Computed values

- amorphous In-Ga-Zn-O (In:Ga:Zn = 1:1:4), Zn atom (bonded to 4 O at 1.96 to 2.01 Å), quenched sample no. 2, free of defects: LAK on r²SCAN geometries (remark: such values missed their lab check; a learned potential made the glass; the sign means little, as η is near 1) zinc-67 quadrupolar coupling C_Q 13.0 MHz